Task: estimate the r2SCAN+rVV10 on rescaled rev-vdW-DF2 geometries result for interstitial oxygen just below the rhodium (111) surface (least strongly bound atom of the O adlayer (5.3 nm⁻², 3 per cell), lowest-energy site at a depth of up to 2.15 Å, other adatoms remaining on the surface) (remark: the same calculation in rev-vdW-DF2 missed its lab check on pure metals; the slab may have a lower magnetic state).
Answer: relative energy vs. surface O 2.16 eV